Calculated properties

formula & space group & system & functional & remark & effective mass of electrons [m₀] \\
\hline
monoclinic ordered Mg0.375Cd0.25Zn0.375O & Cm & at 3 gigapascals & WC & - & 0.21 \\
half-Heusler YNiSb & - & (001) in-plane biaxial strain of -0.8% & DFT-PBEsol & doubtful: the gap is so narrow that the bands may be inverted & 0.77 \\